Computed values

* monoclinic Mo1 P2 Sb2 W1 [Cm], +1.2% biaxial strain in the (001) plane: DFT (PBEsol) DOS within ~0.2 eV of EF 0.234 states/eV per atom, strain energy 4.330 meV/atom, avg. in-plane stress (+ = tension) 3.337 GPa
* tetragonal Co1 Hf1 In1 Ti1 [P4mm], +2% uniaxial strain along [110], other dimensions held: SOGGA DOS within ~0.2 eV of EF 1.246 states/eV per atom, mean Fermi speed 1.936 10⁵ m/s, degree of spin polarisation around EF -10.47 %, largest on-site spin moment 0.441 Bohr magnetons
* orthorhombic Au4 Li1 [Immm]: r2SCAN meta-GGA DOS within ~0.2 eV of EF 0.271 states/eV per atom
* tetragonal Al1 Rh1 Ru2 [P4/mmm]: DFT (PBEsol) DOS within ~0.2 eV of EF 1.261 states/eV per atom, mean Fermi speed 2.941 10⁵ m/s, GH 90.65 GPa, Hill-averaged Young's modulus 243.7 GPa, single-crystal elastic constant C11 453.5 GPa, single-crystal elastic constant C12 109.6 GPa
* tetragonal Al4 Ce1 Ga2 Ir1 [P4/mmm], +2.25% shear strain between [110] and [001]: vdW-DF2 DOS within ~0.2 eV of EF 1.223 states/eV per atom, strain energy 1.484 meV/atom, shear stress τ 1.063 GPa
* VNbO4 [P-4m2]: r2SCAN meta-GGA DOS within ~0.2 eV of EF 0.049 states/eV per atom, degree of spin polarisation around EF 67.86 %, largest on-site spin moment 1.845 Bohr magnetons
* cubic Ag3 Na1 Te4 V1 [P-43m]: PBEsol+SOC DOS within ~0.2 eV of EF 0.394 states/eV per atom, largest on-site spin moment 1.269 Bohr magnetons, maximum on-site orbital magnetic moment (absolute value) 0.028 Bohr magnetons
* cubic Ga4 N1 P3 [Pm-3m]: HSE06 hybrid DFT (remark: doubtful) DOS within ~0.2 eV of EF 0.355 states/eV per atom
* tetragonal La1 Pb2 Pt1 Si1 [I4mm], +1.2% uniaxial strain along [110]: OFR2 DOS within ~0.2 eV of EF 0.302 states/eV per atom
* monoclinic Ba4 Se3 [C2/m], on the lattice of Sr4Se3: DFT (PBEsol) DOS within ~0.2 eV of EF 0.625 states/eV per atom, GH 7.63 GPa, Hill-averaged Young's modulus 21.60 GPa, Voigt-Reuss-Hill Poisson ratio ν_VRH 0.415, isotropic aggregate VP 3.077 km s⁻¹, isotropic aggregate VS 1.170 km s⁻¹
* D03 Cu3Sn: WC DOS within ~0.2 eV of EF 0.210 states/eV per atom, mean Fermi speed 12.56 10⁵ m/s
* Ba2ZnPBi [Cmc21], on the lattice of Ba2ZnAsBi: WC DOS within ~0.2 eV of EF 0.241 states/eV per atom
* fluorite-type AmO2: WC (remark: doubtful) DOS within ~0.2 eV of EF 0.925 states/eV per atom, mean Fermi speed 1.967 10⁵ m/s, degree of spin polarisation around EF 100 %
* tetragonal Al4 Hf2 Zr1 [I4/mmm]: HSE06 hybrid DFT DOS within ~0.2 eV of EF 0.421 states/eV per atom
* Nb3B4 [Immm], -1% biaxial strain in the (100) plane: HSE06 hybrid DFT DOS within ~0.2 eV of EF 0.243 states/eV per atom, strain energy 4.309 meV/atom, avg. in-plane stress (+ = tension) -6.733 GPa
* rhombohedral S2 Ta1 [R-3m], +3.6% uniaxial strain along [11-20]: vdW-DF DOS within ~0.2 eV of EF 0.573 states/eV per atom
* orthorhombic Hf1 La2 Pt4 Sc2 Zr1 [C222], +6.75% shear strain between [100] and [001]: HSE06 hybrid DFT DOS within ~0.2 eV of EF 0.755 states/eV per atom, strain energy 17.55 meV/atom, shear stress τ 3.467 GPa
* rhombohedral Ga4 Pd2 Sc1 [R-3m], +1% uniaxial strain along [11-20]: r2SCAN meta-GGA DOS within ~0.2 eV of EF 0.318 states/eV per atom, strain energy 0.575 meV/atom, uniaxial stress (+ tensile, − compressive) 1.102 GPa
* cubic Co1 Ga1 Ni1 Ta1 [F-43m]: MS2 (remark: doubtful: a missing or small moment may come from starting with too little spin, or none) DOS within ~0.2 eV of EF 0.966 states/eV per atom, mean Fermi speed 2.152 10⁵ m/s
* rhombohedral Li1 Pr1 S2 [R-3m]: DFT (PBEsol) (remark: doubtful: the cells may be in different spin or electronic states, so their differences needn't come from the stated change) DOS within ~0.2 eV of EF 1.613 states/eV per atom, mean Fermi speed 0.607 10⁵ m/s
* CaFeSb2 [P4/nmm], at 3 GPa: MS-B86bl DOS within ~0.2 eV of EF 0.576 states/eV per atom, largest on-site spin moment 2.357 Bohr magnetons
* Ge4RuCo4Ni [P4/mmm]: DFT-LDA DOS within ~0.2 eV of EF 1.004 states/eV per atom, degree of spin polarisation around EF -27.82 %, largest on-site spin moment 0.341 Bohr magnetons
* cubic Ga1 Ge1 Nb6 [Pm-3]: AM05 DOS within ~0.2 eV of EF 1.435 states/eV per atom
* purple gold (AuAl2), +2% biaxial strain in the (111) plane: SCAN DOS within ~0.2 eV of EF 0.298 states/eV per atom, mean Fermi speed 10.92 10⁵ m/s, strain energy 9.259 meV/atom, avg. in-plane stress (+ = tension) 4.410 GPa
* Pb2HgSnTe4 [P2/m]: WC DOS within ~0.2 eV of EF 0.202 states/eV per atom
* tetragonal Cu3 Ge1 Te4 [I-42m]: r²SCAN+rVV10 DOS within ~0.2 eV of EF 0.438 states/eV per atom
* Ag4NiIn3 [P2/m], +2% biaxial strain in the (100) plane: WC DOS within ~0.2 eV of EF 0.357 states/eV per atom
* tetragonal Cu5 Ni3 [P4mm], -1% uniaxial strain along [110]: v2-sregTM DOS within ~0.2 eV of EF 0.860 states/eV per atom
* orthorhombic Co3 Ru4 W1 [Cmm2], at 1.5 GPa: TASK DOS within ~0.2 eV of EF 0.938 states/eV per atom, degree of spin polarisation around EF -8.91 %, largest on-site spin moment 1.527 Bohr magnetons
* tetragonal Pd2 Ti1 Zr1 [P4/mmm], -1.5% biaxial strain in the (001) plane: HSE03 DOS within ~0.2 eV of EF 0.676 states/eV per atom, mean Fermi speed 4.724 10⁵ m/s
* tetragonal Nb8 Ru1 [I4/mmm], +1% uniaxial strain along [100]: DFT-LDA DOS within ~0.2 eV of EF 0.974 states/eV per atom
* Zr2PdAu3Al2 [P3m1]: DFT-LDA DOS within ~0.2 eV of EF 0.533 states/eV per atom